[DFT (r2SCAN)] RhSr4O6 (#167): saturation magnetization = 0.072 T
[DFT (r2SCAN)] AcHgRb2F8 (#2): number of electrons in occupied 4p states per Rb atom = 6.0, centroid of the occupied Rb 4p PDOS (E_VBM = 0) = -7.07 eV, number of electrons in occupied 5d states per Hg atom = 9.5, centroid of the occupied Hg 5d PDOS (E_VBM = 0) = -4.81 eV, number of electrons in occupied 6d states per Ac atom = 0.8, centroid of the occupied Ac 6d PDOS (E_VBM = 0) = -2.01 eV
[r2SCAN+U] Ni2Li3F7 (#36): average Bader volume of Li = 3.1 Å³, average Bader volume of Ni = 8.6 Å³, average Bader volume of F = 13.1 Å³
[DFT (r2SCAN)] Zn4Ag5Ca2 (#69): hyperbolic bandwidth = 0.00 eV, mean ε2 over 800–2500 nm (interband only, no Drude term) = 47
[r2SCAN+rVV10] ordered RbTe0.5S1.5 (#14): Te-site V_zz = -37.2 ×10²¹ V/m², EFG asymmetry parameter η at the Te site = 0.06
[DFT (r2SCAN)] GaNi6La2Si (#12): real part ε_1 of the complex permittivity for 633 nm light = -9.4, optical dielectric constant (imaginary part, 633 nm) = 19
[r2SCAN+rVV10] CeOI (P4/nmm): shortest Ce–O distance = 2.36 angstrom, shortest Ce–I distance = 3.45 angstrom
[DFT (r2SCAN)] Y3Ni2Pd (P4/mmm): reflectance at 450 nm = 41 %, reflectance at 550 nm = 45 %, reflectance at 633 nm = 50 %, reflectance at 650 nm = 52 %
[DFT (r2SCAN)] Pd3Au3Zn2 (P-62m): rigidity modulus = 42.8 GPa, modulus of elasticity = 118 GPa, lateral contraction ratio ν = 0.37, mass density = 13.8 g cm⁻³, bulk modulus (K) = 153 GPa, Ranganathan–Ostoja-Starzewski anisotropy index = 0.14
[r2SCAN+rVV10] CsTlAgCl4 (Cmcm): CIE L* = 27, CIELAB a* = 16, CIE 1976 b* coordinate = -9, chroma C* = 18
[DFT (r2SCAN)] Pd4Mg2ScCa (#166): interband ε_2 at 3 eV = 6.2, interband ε_2 at 5 eV = 6.1
[DFT (r2SCAN)] FeAu2CrS4 (P-3m1): average Bader volume of Fe = 9.4 Å³, average Bader volume of Au = 24.1 Å³, average Bader volume of Cr = 9.2 Å³, average Bader volume of S = 19.4 Å³
[r2SCAN+U] EuCo3O6 (C2/m): plasma energy ħω_p = 0.32 eV, Fermi velocity v_F (rms) = 0.56 ×10⁵ m/s, ρ_0λ product = 320 ×10⁻¹⁶ Ω m², smallest intraband plasma frequency = 0.25 eV, ω_p,max = 0.37 eV, resistivity–mean free path product along the best axis = 222 ×10⁻¹⁶ Ω m²
[DFT (r2SCAN)] Cu5Rh (#65): CIE L* = 84, CIELAB a* = 1, CIE 1976 b* coordinate = 4, chroma C* = 4
[DFT (r2SCAN)] La4Ag3Ga (P4/mmm): density of states at the Fermi energy = 0.70 per eV per atom
[DFT (r2SCAN)] Pt2TiMg3 (#227): mean net atomic charge of Mg from Bader analysis = 1.48 e, mean net atomic charge of Ti from Bader analysis = 1.48 e, mean net atomic charge of Pt from Bader analysis = -2.97 e
[DFT (r2SCAN)] rubidium chlorate (#160): effective mass of electrons = 1.40 m_0
[DFT (r2SCAN)] Sc8P3Te4S (R-3m): reflectance dip wavelength = 460 nm, reflectivity at the dip = 29 %
[DFT (r2SCAN)] CrPd3S4 (#215): real part ε_1 of the complex permittivity for 633 nm light = 3.4, optical dielectric constant (imaginary part, 633 nm) = 10
[DFT (r2SCAN)] Ga7InMg3 (#63): real part ε_1 of the complex permittivity for 633 nm light = -21, optical dielectric constant (imaginary part, 633 nm) = 33
[r2SCAN+U] Li4Co3VP4O16 (#6): E_form = -2.35 eV per atom
[hybrid DFT (HSE06)] UCs2I4Cl2 (#12): magnitude of the largest U magnetic moment within atomic spheres = 1.88 μB
[DFT (r2SCAN)] La5RuZn2 (Pbam): CIE L* = 81, CIELAB a* = -2, CIE 1976 b* coordinate = 4, chroma C* = 4
[DFT (r2SCAN)] GaPd3Sc2 (#164): density of states at the Fermi energy = 0.54 per eV per atom
[DFT (r2SCAN)] LaZn3Ge2 (C2/m): mean net atomic charge of La from Bader analysis = 1.46 e, mean net atomic charge of Zn from Bader analysis = 0.09 e, mean net atomic charge of Ge from Bader analysis = -0.87 e
[DFT (r2SCAN)] Tl2Pt3 (#194): bare conduction-electron plasma energy E_p = 1.95 eV, lowest plasmon energy = 10.94 eV, solar energy absorption of an opaque layer = 39 %, fraction of daylight transmitted by a 10-nm-thick film = 14 %, hyperbolic bandwidth = 0.00 eV, mean ε2 over 800–2500 nm (interband only, no Drude term) = 48
[DFT (r2SCAN)] Ca4Pt (I41/amd): reflectance at 450 nm = 57 %, reflectance at 550 nm = 67 %, reflectance at 633 nm = 74 %, reflectance at 650 nm = 75 %
[r2SCAN+U] CoRh2TiO6 (R3): mean Co spin moment together with the spin it induces in its surroundings = 3 μB
[r2SCAN+rVV10] NaGdPo2 (R-3m): size of the spin moment per gadolinium atom with spin-orbit interaction included = 7.01 μB
[DFT (r2SCAN)] BaGeO2S (#63): number of electrons in occupied 2p states per O atom = 5.1, centroid of the occupied O 2p PDOS (E_VBM = 0) = -2.94 eV, number of electrons in occupied 3p states per S atom = 5.1, centroid of the occupied S 3p PDOS (E_VBM = 0) = -1.11 eV
[r2SCAN+U] CsFe(SO4)2 (P-3m1): mass density = 3.22 g cm⁻³
[r2SCAN+rVV10] C22H32Na2O16 (#2): bulk-to-shear modulus ratio = 2.40, longitudinal speed of sound = 4.76 km s⁻¹, shear wave velocity = 2.46 km s⁻¹, Debye sound velocity v_D = 2.76 km s⁻¹, Debye temp. = 394 K, κ_ph,min = 1.2 W/(m K)